Computed values

We ran r²SCAN+D3(BJ) on a two-dimensional structure of PbMn2I6 (space group C2/m) (2 layers) and found that its largest spin moment on one atom is 4.651 μB. When SrCa5Sn10 (space group Amm2) is calculated with PBEsol, the longitudinal speed of sound in a polycrystal is 3.477 km/s, the transverse speed of sound in a polycrystal is 1.923 km/s and the elastic Debye temperature is 210.7 K. We ran PBEsol+DMFT on a (11-20) film of SrPdSb (about 9 Å thick (on the ordered crystal's own axes)) and found that its largest lasting moment of a d shell in the paramagnet is 0.030 μB, its largest instantaneous moment of a d shell is 0.585 μB and its mass enhancement of the quasiparticles is 1.005. We ran r2SCAN on a neutral C interstitial in Pd3Ni5Ge4 (space group Pm) (24-atom cell) and found that its density of states within about 0.4 eV of the Fermi level is 0.450 states/eV per atom. We ran PBEsol on a neutral C vacancy (next to 4 Mo, 1 Ta and 1 W) in TaW2Mo3C3 (space group Cm) (27-atom cell) and found that its mean outward shift of the defect site's first shell of neighbours is -0.026 Å and its largest shift of a host atom is 0.051 Å. We ran r2SCAN on the (10-10) face of Rb2LiTiCl6 (space group P-3m1) (6.0 Å film) and found that its electron affinity is 3.28 eV. When the (101) face of V5MnFe4 (space group P4/mmm) (11.1 Å film) is calculated with PBEsol, the calculated band gap is 0.00 eV. When RbSb (space group P2_12_12_1) is calculated with r²SCAN+rVV10, the calculated widest gap near the Fermi level is 0.808 eV and the calculated gap between filled and empty levels is 0.808 eV. When RbSb (P212121) is measured, the band gap is 0.88 eV.